According to GGA-PBEsol, orthorhombic Sc2ZnAl3 (No. 25) (remark: doubtful) has a density of states within about 0.4 eV of the Fermi energy of 0.529 states/eV per atom.
At the r²SCAN level, a Ti substitutional (Ti_V) in body-centered cubic vanadium (6.25% Ti substitution) shows a density of states within about 0.4 eV of the Fermi energy of 1.621 states/eV per atom.